HSE06 run on O vacancy–N complex near the amorphous Al2O3/bixbyite In2O3(001) interface, at a depth of 2.4 Å from interface 1 in bixbyite In2O3 (remark: one site in one model; includes a wider rearrangement of the stack; not checked against measurements) finished: E_b(N) at constant q = +2 (vs. free N atom, E_b > 0 means bound) = 1.40 eV
HSE06 run on N-decorated V_O near the interface between the (001) face of monoclinic HfO2 and amorphous SiO2, z = 0.6 Å into amorphous SiO2, with z = 0 at interface 1 (remark: one site in one model; includes a wider rearrangement of the stack; its depth differs with its charge; not checked against measurements) finished: E_b(N) at constant q = +2 (vs. free N atom, E_b > 0 means bound) = 1.50 eV
r2SCAN run on O vacancy with added N near the amorphous SiO2/amorphous InGaZnO4 interface (model 2), z = 1.2 Å into amorphous InGaZnO4, with z = 0 at interface 1 (remark: one site in one model; the defect moves or rebonds away from this site; a nearby site is lower; a lower state of another sort isn't counted; a lower structure may be missing; not checked against measurements) finished: binding energy of N relative to a free N atom (positive if bound), Fermi level at the CBM of amorphous InGaZnO4 = 4.32 eV
HISS run on an S vacancy with added N near the interface of amorphous Al2O3 on monolayer MoS2, 1.5 Å into the monolayer MoS2 from interface 1 (remark: one site in one model; a broken-symmetry spin state; not checked against measurements) finished: E_b(N) at constant q = -1 (vs. free N atom, E_b > 0 means bound) = 5.72 eV
HSE06 run on oxygen vacancy with an added nitrogen atom near the interface of amorphous SiO2 deposited on β-Ga2O3(-201), 1.0 Å on the β-Ga2O3 side of interface 1 (remark: one site in one model; not checked against measurements) finished: E_b(N) at constant q = 0 (vs. free N atom, E_b > 0 means bound) = 5.86 eV, binding energy (positive if bound) relative to a free N atom (Fermi level at mid-gap of β-Ga2O3) = 3.16 eV, binding energy (positive if bound) relative to a free N atom (Fermi level at the CBM of β-Ga2O3) = 8.40 eV
r2SCAN run on V_O–N complex near the a-HfO2/a-In2O3 interface, z = 1.3 Å into amorphous In2O3, with z = 0 at interface 1 (remark: one site in one model; a nearby site is lower; a lower state of another sort isn't counted; a lower structure may be missing; the defect moves or rebonds away from this site; includes a wider rearrangement of the stack; an unsure charge correction; not checked against measurements) finished: binding energy of N relative to a free N atom (positive if bound), Fermi level at the CBM of amorphous In2O3 = 3.33 eV
HISS run on regular Si-Si bond with added N near the interface of SiO2 on Si(001), z = 0.2 Å into amorphous SiO2, with z = 0 at interface 2 (remark: one site in one model; its rebonding leaves an atom further out short of a bond; not checked against measurements) finished: E_b vs. free N atom (E_F = E_C of Si, positive if bound) = 4.94 eV
HSE06 run on V_O–N complex near the a-HfO2/a-InGa3Zn2O8 interface, z = 1.4 Å into amorphous InGa3Zn2O8, with z = 0 at interface 1 (remark: one site in one model; includes a wider rearrangement of the stack; not checked against measurements) finished: E_b(N) at constant q = +1 (vs. free N atom, E_b > 0 means bound) = 3.94 eV, E_b(N) at constant q = 0 (vs. free N atom, E_b > 0 means bound) = 2.60 eV
r2SCAN run on V_O–N complex near the a-ZrO2/a-SiO2 interface, z = 0.3 Å into amorphous ZrO2, with z = 0 at interface 1 (remark: one site in one model; a lower structure may be missing; the defect moves or rebonds away from this site; includes a wider rearrangement of the stack; not checked against measurements) finished: E_b(N) at constant q = +2 (vs. free N atom, E_b > 0 means bound) = 1.31 eV, E_b(N) at E_F = E_V of a-ZrO2 (vs. free N atom, E_b > 0 means bound) = 1.31 eV